Computed values

- SiIN(C(CH3)(NCH3))(CH3) adsorbed on Ni/Si-terminated NiSi(010) (axes b < a < c): rev-vdW-DF2 closest N(ads)–Si(surf) contact 1.76 angstrom, closest C(ads)–Si(surf) contact 1.96 angstrom, closest Si(ads)–Ni(surf) contact 2.31 angstrom, shortest silicon-silicon bond from adsorbate to surface 2.35 angstrom, longest C-N bond length in the adsorbate 1.48 angstrom, C-C bond length of the adsorbed species 1.53 angstrom